DFT results

r²SCAN predicts that AgPb$_{2}$S$_{4}$Y (space group P2/m) has an average nearest-neighbor distance at the 6-coordinate Pb site of 2.973 Å.